{"formula": "tetragonal NbAs (niobium arsenide)", "sg": "I4₁md, tetragonal", "case": "at a temperature of 300 K", "xc": "r²SCAN", "remark": "metallic, and in good metals electrons carry most of the heat; the lattice part leaves out scattering by electrons, so may be too high", "lattice contribution to the thermal conductivity parallel to a [W/(m·K)]": 59, "κ_L,b [W/(m·K)]": 59, "κ_ph ∥ c [W/(m·K)]": 30}
{"formula": "claudetite II (arsenic trioxide)", "xc": "r2SCAN+rVV10 and r2SCAN", "band center of the strongest IR absorption [cm⁻¹]": 634, "highest infrared intensity among the vibrational modes [km/mol]": 761, "total intensity of the IR-active modes [km/mol]": 3878, "highest infrared-active longitudinal optical mode frequency [cm⁻¹]": 838}